[optB88-vdW//rev-vdW-DF2] HCHO on Ru(0001) precovered with C7H11 (2,4-dimethylpentadienyl) at 1.3 per nm², 1.59 nm² cell, dmpd: 2,4-dimethylpentadienyl (remark: the same calculation in rev-vdW-DF2 missed its lab check on clean surfaces; the clean surface's cell may differ in width): ΔE_ads relative to the clean surface (positive = weaker adsorption) = -0.13 eV
[RPBE//rev-vdW-DF2] HCO adsorbed on Mo(110) precovered with 2.3 acac per nm², 1.75 nm² cell, acac: acetylacetonate (remark: the same calculation in rev-vdW-DF2 missed its lab check on clean surfaces; the layer rearranges into a higher form than its reference, and a lower one may exist; the layer has a lower arrangement that the search missed; the clean surface's cell may differ in width): ΔE_ads relative to the clean surface (positive = weaker adsorption) = 0.56 eV
[optB88-vdW//rev-vdW-DF2] SiH3SiH2 adsorbed on Si-terminated NbSi2(10-12) precovered with 13.7 Si per nm², 1.53 nm² cell (remark: the same calculation in rev-vdW-DF2 missed its lab check on clean surfaces; an adsorbed state may be short-lived; the layer has a lower arrangement that the search missed; the clean surface was searched harder than the layer): ΔE_ads relative to the clean surface (positive = weaker adsorption) = 0.14 eV
[optB88-vdW//rev-vdW-DF2] CH2 adsorbed on the (111) face of iridium already covered with 1.9 cyclopentadienyl ligands per square nanometer, 1.61 nm² cell (remark: the same calculation in rev-vdW-DF2 missed its lab check on clean surfaces; an adsorbed state may be short-lived; the layer has a lower arrangement that the search missed; the clean surface's cell may differ in width): ΔE_ads relative to the clean surface (positive = weaker adsorption) = 0.06 eV
[optB88-vdW//rev-vdW-DF2] SiHCl3/CoSi(100) adsorption system (Co/Si-terminated, 20.5 Co/nm² preadsorbed), 1.17 nm² cell (remark: the same calculation in rev-vdW-DF2 missed its lab check on clean surfaces; it may split as it lands; a pose with a barely broken bond is lower; an adsorbed state may be short-lived; it binds differently on the clean surface): ΔE_ads relative to the clean surface (positive = weaker adsorption) = 0.46 eV
[optB88-vdW//rev-vdW-DF2] Rh(C2H4)2(O2C5H7) adsorbed on C2H5-precovered Rh(111) at 5.1 C2H5 nm⁻², 1.57 nm² cell, acac: acetylacetonate (remark: the same calculation in rev-vdW-DF2 missed its lab check on clean surfaces; it may split as it lands; it binds differently on the clean surface): ΔE_ads relative to the clean surface (positive = weaker adsorption) = 1.52 eV
[optB88-vdW//rev-vdW-DF2] TaCl5 adsorbed on I-precovered (6.5 nm⁻²) Si-terminated TaSi2(10-12), 1.53 nm² cell (remark: the same calculation in rev-vdW-DF2 missed its lab check on clean surfaces; the surface itself rearranges; an adsorbed state may be short-lived; the search may have missed a lower arrangement of the layer; the clean surface was searched harder than the layer; it binds differently on the clean surface): ΔE_ads relative to the clean surface (positive = weaker adsorption) = 0.96 eV
[rev-vdW-DF2] Ni(dmap)2 adsorbed on Ni/Si-terminated NiSi(111) precovered with 7.8 Ni per nm², 1.54 nm² cell, dmap: 1-dimethylamino-2-propoxide (remark: this method missed its lab check on clean surfaces; an adsorbed state may be short-lived; the clean surface was searched harder than the layer; it binds differently on the clean surface): ΔE_ads relative to the clean surface (positive = weaker adsorption) = 1.46 eV
[rev-vdW-DF2] SiI2 adsorbed on N-precovered (14.8 nm⁻²) Si-terminated Mo3Si(110), 1.35 nm² cell (remark: this method missed its lab check on clean surfaces; the surface itself rearranges; the layer rearranges into a lower form than its reference; an adsorbed state may be short-lived; the layer has a lower arrangement that the search missed; may include a further rebuilding of the surface): ΔE_ads relative to the clean surface (positive = weaker adsorption) = 2.30 eV
[r²SCAN+rVV10//rev-vdW-DF2] AlH(CH3)2 adsorbed on Al-terminated θ-CuAl2(001) precovered with 3.8 (Cp) per nm², 1.83 nm² cell (remark: the same calculation in rev-vdW-DF2 missed its lab check on clean surfaces; the surface itself rearranges; an adsorbed state may be short-lived; the search may have missed a lower arrangement of the layer; the clean surface's cell may differ in width; it binds differently on the clean surface): ΔE_ads relative to the clean surface (positive = weaker adsorption) = 0.79 eV